First-principles data

According to transition-state theory on RPBE with PBEsol's prefactor, an isolated Au adatom at a close-packed step edge of Rh(100) (remark: the same calculation in r2SCAN+rVV10 missed its lab check on barriers) has a rate per path of hopping on the terrace (25 °C) of 20000 s⁻¹, a rate per path of hopping on the terrace (100 °C) of 800000 s⁻¹, a rate per path of hopping on the terrace (250 °C) of 5.5e+07 s⁻¹ and a rate per path of hopping on the terrace (400 °C) of 5.7e+08 s⁻¹.

According to transition-state theory on RPBE with r²SCAN+rVV10's prefactor, a single iridium adatom at an A-type step, with its square microfacet, on Ag(111) (remark: the same calculation in r2SCAN+rVV10 missed its lab check on barriers; the adatom is metastable, as it's lower once it enters or rearranges the surface; only a scale, as the barrier is under 3 kT) has a rate per path of hopping on the terrace (250 °C) of 7.3e+10 s⁻¹ and a rate per path of hopping on the terrace (400 °C) of 1.4e+11 s⁻¹.

At the transition-state theory on RPBE with PBEsol's prefactor level, a single Co adatom at a close-packed step of V(110) (remark: the same calculation in r2SCAN+rVV10 missed its lab check on barriers; the adatom is metastable, as it's lower once it enters or rearranges the surface; functionals disagree on its spin) shows a rate per path of hopping on the terrace (25 °C) of 1.2e+07 s⁻¹, a rate per path of hopping on the terrace (100 °C) of 1.4e+08 s⁻¹, a rate per path of hopping on the terrace (250 °C) of 2.2e+09 s⁻¹ and a rate per path of hopping on the terrace (400 °C) of 1e+10 s⁻¹.

At the transition-state theory on RPBE with PBEsol's prefactor level, a single Al adatom at an A step (with a square microfacet) of Pd(111) (remark: the same calculation in r2SCAN+rVV10 missed its lab check on barriers; the adatom is metastable, as it's lower once it enters or rearranges the surface; the slab's magnetism may be an artefact; only a scale, as the barrier is under 3 kT) shows a rate per path of hopping on the terrace (400 °C) of 3.3e+11 s⁻¹.